First-principles data

dissociative ionization of gaseous SrF by electron impact to form Sr⁺ + F + 2 e⁻ was studied in PBE0-D3(BJ)//ωB97X-D3(BJ) (remark: not checked against measurements), where its thermodynamic threshold energy at 0 K equals 11.15 eV.